* CdSe (space group I4/m): r2SCAN+rVV10 energy offset between the first and second valence bands 0.29 eV
* Tl3PmAc2Se6 (space group C2/m): r2SCAN+rVV10 energy offset between the first and second valence bands 0.98 eV
* Po2Se (space group P63mc): r2SCAN+rVV10 energy offset between the first and second valence bands 0.43 eV
* RbEr2Cu3Se5 (space group Cmcm): r2SCAN energy offset between the first and second valence bands 0.05 eV
* trisodium oxybromide (Na3OBr) (space group Pm-3m): r2SCAN energy offset between the first and second valence bands 0.00 eV
* BaSmCuTeSe2 (space group Cmcm): r2SCAN+rVV10 energy offset between the first and second valence bands 0.08 eV
* Li3IrH4 (space group Cmcm): r2SCAN energy offset between the first and second valence bands 0.00 eV
* C32H24N2O2 (space group C2): r2SCAN+rVV10 energy offset between the first and second valence bands 0.02 eV
* NaBOB (NaBC4O8) (space group Cmcm): r2SCAN energy offset between the first and second valence bands 0.00 eV
* Li2ScIO6 (space group R3): r2SCAN energy offset between the first and second valence bands 0.00 eV
* Bi2Ge3S6 (space group C2/m): r2SCAN energy offset between the first and second valence bands 0.12 eV
* C19H16ClNO (space group P-1): r2SCAN+rVV10 energy offset between the first and second valence bands 0.21 eV
* Bi4SnS7 (space group Cm): r2SCAN+rVV10 energy offset between the first and second valence bands 0.90 eV
* SrSF (space group Cmce): r2SCAN energy offset between the first and second valence bands 1.19 eV
* FrPd2O3 (space group R-3m): r2SCAN energy offset between the first and second valence bands 0.00 eV
* NaBaNiH3 (space group P63/mmc): r2SCAN energy offset between the first and second valence bands 0.30 eV
* RaSi4O9 (space group P-6c2): r2SCAN energy offset between the first and second valence bands 0.09 eV
* Sr4GeAs4 (space group P42/nmc): r2SCAN+rVV10 energy offset between the first and second valence bands 0.00 eV
* Rb2Hg(SeO3)2 (space group R-3m): r2SCAN energy offset between the first and second valence bands 0.00 eV
* C6H14MgN8O14 (space group P-1): r2SCAN+rVV10 energy offset between the first and second valence bands 0.00 eV
* C16H10BrNO3 (space group P-1): r2SCAN+rVV10 energy offset between the first and second valence bands 0.11 eV
* Ba6Bi2PN (space group P21/c): r2SCAN+rVV10 energy offset between the first and second valence bands 0.00 eV
* C13H9FN4O4 (space group P-1): r2SCAN+rVV10 energy offset between the first and second valence bands 0.06 eV
* Li3Sc3HfSe8 (space group R-3m): r2SCAN energy offset between the first and second valence bands 0.00 eV